DFT results

compound	symmetry	system	functional	E_vac − E_CBM [eV]	observed
TiSiO₄ (100) surface	Cmmm	t_film = 12.6 Å	PBEsol	6.3	-
β-TaNO	P21/c	(001) surface, 7.6 Å film	vdW-DF-cx	5.0	-
15R-ZnS (112̄0) surface	R3m	t_film = 5.8 Å	LDA	3.8	ZnS (phase not stated): electron affinity = 3.9 eV (300 K)
chalcopyrite LiInTe₂ (110) surface	-	t_film = 13.8 Å	PBE	4.0	-
t-ZrO₂ (100) surface	-	t_film = 5.4 Å	HSE06@PBE	1.5	ZrO2 (phase not stated): electron affinity = 2.4 eV
O3-type NaCrS₂ (112̄0) surface	R3̄m	t_film = 8.8 Å	PBEsol	4.0	-
rock-salt TlBr (110) surface	Fm3̄m	t_film = 9.3 Å	PW91	2.7	-
Hf₄ZrSe₁₀	C2/m	2D sheet, 1 monolayer	r2SCAN+D3(BJ)	5.0	-